Simulation summary

Within DFT (r2SCAN), Mg5PdSn (P4/mmm) is found to have a formation energy from the elements of -0.3 eV atom⁻¹.